## SnSiO₄ in #65, In_Sn, on 1 of 4 sublattice sites
PET-OMAD-S (machine-learned potential) results
substitution energy: 2.01 eV

## Fe₃CoNi₂ in #47, Ga_Ni, on 1 of 12 sublattice sites
PET-OMat-S (machine-learned potential) results
substitution energy: -0.46 eV

## CdBe₃S₃Se in #156, Sb_S (site 1 of 3), on 1 of 12 sublattice sites
MS2 results
remark: doubtful: it includes the strain energy of another functional's geometry
substitution energy: 3.26 eV

## Ca2HfZrS6 in R3, Se substituting for S (site 2 of 2), 1 in 18
PBEsol results
remark: doubtful: it includes the strain energy of another functional's geometry
substitution energy: 0.40 eV

## Sc2O3 in R-3c, As substituting for O, 1 in 24
SevenNet-0 (machine-learned potential) results
substitution energy: 8.21 eV

## CaF2-type CoSi₂, Au_Co, on 1 of 8 sublattice sites
PBEsol results
substitution energy: 1.92 eV

## MnFeCo₆ in #25, Ru_Co (site 5 of 6), on 1 of 24 sublattice sites
PBE results
remark: doubtful
substitution energy: 0.08 eV

## SiGe₅N₈ in #6, B_Ge (site 3 of 5), on 1 of 10 sublattice sites
PBEsol results
substitution energy: 0.34 eV

## TaNb₃Se₈ in #10, Sb_Nb (site 1 of 2), on 1 of 6 sublattice sites
PBEsol results
substitution energy: 2.08 eV

## MgZnO₂ in #115, Ag_Mg, on 1 of 8 sublattice sites
PBEsol+D3(BJ) results
substitution energy: 6.50 eV

## MgCdSSe in #156, Sb_Mg, on 1 of 9 sublattice sites
r²SCAN results
remark: doubtful: it includes the strain energy of another functional's geometry
substitution energy: 4.76 eV

## CdZnTe₂ in #156, Li_Zn, on 1 of 9 sublattice sites
SevenNet-0+D3(BJ) (machine-learned potential) results
substitution energy: -0.77 eV